DFT (LDA) gives the perovskite compound LaScO<sub>3</sub> ((001) film at +2% biaxial strain, space group P21/m, pseudocubic axes a ≤ b, single domain at 0 K and fixed strain) (remark: not checked against measurements) a mean static permittivity of 33.8, a static permittivity normal to the film of 28.0, a static permittivity along a of 35.9, a static permittivity along b of 37.4 and a static permittivity along c of 28.0. DFT-PBEsol gives the tetragonal polymorph of Hf<sub>0.5</sub>Zr<sub>0.5</sub>O<sub>2</sub> (P42/nmc) with titanium replacing 6.25% of the host cations (clamped to the polar phase's (001) plane at 0% biaxial strain, in its own lowest orientation, one quasi-random Hf15Zr15Ti2O64 cell) (remark: the same calculation in r2SCAN+rVV10 missed its lab check; the tetragonal cell is distorted, and is tetragonal only on average) a mean static permittivity (at fixed strain) of 55.2, a static permittivity normal to the film (at fixed strain, with its fourfold axis in the film's plane) of 80.9, a lowest principal static permittivity (at fixed strain) of 19.3, a middle principal static permittivity (at fixed strain) of 60.9 and a highest principal static permittivity (at fixed strain) of 85.3. DFT (r2SCAN) gives monoclinic P21/c ZrO<sub>2</sub> with 3.12% cation-site Sr doping and 1.56% of O sites vacant for charge compensation (clamped to the polar phase's (001) plane at -3% biaxial strain, in its own lowest orientation, one quasi-random Zr31SrO63 cell) (remark: not checked against measurements) a mean static permittivity (at fixed strain) of 19.1, a static permittivity normal to the film (at fixed strain, with its long axis along the film's normal and its twofold axis in the film's plane) of 16.5, a mean optical permittivity of 4.84, a lowest principal static permittivity (at fixed strain) of 16.2, a middle principal static permittivity (at fixed strain) of 20.1 and a highest principal static permittivity (at fixed strain) of 20.9. r²SCAN+rVV10 predicts that Pca2₁ HfO<sub>2</sub> with 12.5% Sc on cation sites, compensated by vacancies on 3.12% of O sites ((111) film at -2% biaxial strain, one quasi-random Hf28Sc4O62 cell) (remark: not checked against measurements) has a mean static permittivity (at fixed strain) of 21.3, a static permittivity normal to the film (at fixed strain) of 22.3, a mean optical permittivity of 4.68, a static permittivity along the long axis a (at fixed strain) of 18.5, a static permittivity along b (at fixed strain) of 20.9 and a static permittivity along the polar axis c (at fixed strain) of 24.5.